[a calculation of effective masses (r²SCAN on HSE06's structure, without spin-orbit coupling)] chalcopyrite BeGeAs2: m_h* along the lightest direction = 0.31 m0, maximum eigenvalue of the hole effective-mass tensor = 0.33 m0, VB1–VB2 splitting at the VBM = 0.00 eV, minimum energy separation to the next conduction band for states near the CBM = 0.00 eV, minimum splitting between the top two valence bands near the VBM = 0.00 eV, larger of mean m_e* and mean m_h* at the r²SCAN level = 0.36 m0